Computed values

1. Si0.63Al0.37O1.232N0.389 glass: r2SCAN+rVV10 (remark: a learned potential made the glass; this method failed its lab check; its conductivities tend to be low) κAF at 600 K 1.33 W/(m·K)
2. Sb16Te69Se15 glass: r2SCAN+rVV10 (remark: a learned potential made the glass; this method failed its lab check; its conductivities tend to be low) κAF at 600 K 0.150 W/(m·K)
3. Si0.77Mg0.23O1.038N0.488 glass: r2SCAN+rVV10 (remark: a learned potential made the glass; this method failed its lab check; its conductivities tend to be low) κAF at 600 K 1.34 W/(m·K)
4. 76Ta2O5·24La2O3 glass: r2SCAN+rVV10 (remark: a learned potential made the glass; this method failed its lab check; its conductivities tend to be low) κAF at 600 K 0.789 W/(m·K)
5. amorphous Ge32Te50Se13S5: r2SCAN+rVV10 (remark: a learned potential made the glass; this method failed its lab check; its conductivities tend to be low) κAF at 600 K 0.129 W/(m·K)
6. amorphous Al61P25Si14 oxide: r2SCAN+rVV10 (remark: a learned potential made the glass; this method failed its lab check; its conductivities tend to be low) κAF at 100 K 0.450 W/(m·K), κAF at 150 K 0.653 W/(m·K), κAF at 200 K 0.800 W/(m·K), κAF at 250 K 0.908 W/(m·K), κAF at 400 K 1.10 W/(m·K), κAF at 500 K 1.16 W/(m·K)
7. 74.4SiO2·11.1P2O5·14.4ZrO2 glass: r2SCAN+rVV10 (remark: a learned potential made the glass; this method failed its lab check; its conductivities tend to be low) κAF at 600 K 0.936 W/(m·K)
8. amorphous Si93Ba7 oxynitride with 77% N: r2SCAN+rVV10 (remark: a learned potential made the glass; this method failed its lab check; its conductivities tend to be low) κAF at 600 K 1.43 W/(m·K)
9. Ge12Si15Te38Se35 glass: r2SCAN+rVV10 (remark: a learned potential made the glass; this method failed its lab check; its conductivities tend to be low) κAF at 100 K 0.115 W/(m·K), κAF at 150 K 0.120 W/(m·K), κAF at 200 K 0.123 W/(m·K), κAF at 250 K 0.124 W/(m·K), κAF at 400 K 0.126 W/(m·K), κAF at 500 K 0.126 W/(m·K)
10. 47.1ZnO·17.6Ga2O3·35.3SnO2 glass: r2SCAN+rVV10 (remark: a learned potential made the glass; this method failed its lab check; its conductivities tend to be low) κAF at 100 K 0.449 W/(m·K), κAF at 150 K 0.593 W/(m·K), κAF at 200 K 0.691 W/(m·K), κAF at 250 K 0.759 W/(m·K), κAF at 400 K 0.863 W/(m·K), κAF at 500 K 0.895 W/(m·K)
11. Hf0.74La0.17Si0.09O1.166N0.5 glass: r2SCAN+rVV10 (remark: a learned potential made the glass; this method failed its lab check; its conductivities tend to be low) κAF at 600 K 0.864 W/(m·K)
12. 58.8SiO2·17.6K2O·23.5ZnO glass: r2SCAN+rVV10 (remark: a learned potential made the glass; the cells have voids; this method failed its lab check; its conductivities tend to be low) κAF at 100 K 0.337 W/(m·K), κAF at 150 K 0.417 W/(m·K), κAF at 200 K 0.469 W/(m·K), κAF at 250 K 0.505 W/(m·K), κAF at 400 K 0.571 W/(m·K), κAF at 500 K 0.596 W/(m·K)
13. Ge33Se30S37 glass: r2SCAN+rVV10 (remark: a learned potential made the glass; this method failed its lab check; its conductivities tend to be low) κAF at 100 K 0.146 W/(m·K), κAF at 150 K 0.161 W/(m·K), κAF at 200 K 0.168 W/(m·K), κAF at 250 K 0.172 W/(m·K), κAF at 400 K 0.178 W/(m·K), κAF at 500 K 0.179 W/(m·K)
14. 63ZnO·28.3SnO2·8.7In2O3 glass: r2SCAN+rVV10 (remark: a learned potential made the glass; this method failed its lab check; its conductivities tend to be low) κAF at 600 K 0.881 W/(m·K)
15. 71SiO2·21.3Li2O·7.7Y2O3 glass: r2SCAN+rVV10 (remark: a learned potential made the glass; this method failed its lab check; its conductivities tend to be low) κAF at 100 K 0.424 W/(m·K), κAF at 150 K 0.593 W/(m·K), κAF at 200 K 0.712 W/(m·K), κAF at 250 K 0.797 W/(m·K), κAF at 400 K 0.947 W/(m·K), κAF at 500 K 1.00 W/(m·K)
16. amorphous Zr77Ti23 oxide: r2SCAN+rVV10 (remark: a learned potential made the glass; this method failed its lab check; its conductivities tend to be low) κAF at 600 K 1.29 W/(m·K)
17. 51Al2O3·49B2O3 glass: r2SCAN+rVV10 (remark: a learned potential made the glass; this method failed its lab check; its conductivities tend to be low) κAF at 100 K 0.411 W/(m·K), κAF at 150 K 0.599 W/(m·K), κAF at 200 K 0.739 W/(m·K), κAF at 250 K 0.844 W/(m·K), κAF at 400 K 1.03 W/(m·K), κAF at 500 K 1.10 W/(m·K)
18. 90.1HfO2·5.5Y2O3·4.4La2O3 glass: r2SCAN+rVV10 (remark: a learned potential made the glass; this method failed its lab check; its conductivities tend to be low) κAF at 600 K 0.975 W/(m·K)
19. amorphous Sn54In46 oxide: r2SCAN+rVV10 (remark: a learned potential made the glass; this method failed its lab check; its conductivities tend to be low) κAF at 100 K 0.442 W/(m·K), κAF at 150 K 0.585 W/(m·K), κAF at 200 K 0.685 W/(m·K), κAF at 250 K 0.755 W/(m·K), κAF at 400 K 0.863 W/(m·K), κAF at 500 K 0.895 W/(m·K)
20. 89TiO2·4.7Nb2O5·6.3PbO glass: r2SCAN+rVV10 (remark: a learned potential made the glass; this method failed its lab check; its conductivities tend to be low) κAF at 600 K 1.28 W/(m·K)
21. Ge20As45Se35 glass: r2SCAN+rVV10 (remark: a learned potential made the glass; this method failed its lab check; its conductivities tend to be low) κAF at 600 K 0.173 W/(m·K)
22. 84.7HfO2·5.8Y2O3·9.5MgO glass: r2SCAN+rVV10 (remark: a learned potential made the glass; this method failed its lab check; its conductivities tend to be low) κAF at 600 K 0.968 W/(m·K)
23. amorphous As49Te51: r2SCAN+rVV10 (remark: a learned potential made the glass; this method failed its lab check; its conductivities tend to be low) κAF at 100 K 0.129 W/(m·K), κAF at 150 K 0.134 W/(m·K), κAF at 200 K 0.136 W/(m·K), κAF at 250 K 0.137 W/(m·K), κAF at 400 K 0.138 W/(m·K), κAF at 500 K 0.138 W/(m·K)
24. 60Ta2O5·23La2O3·17Al2O3 glass: r2SCAN+rVV10 (remark: a learned potential made the glass; this method failed its lab check; its conductivities tend to be low) κAF at 600 K 0.812 W/(m·K)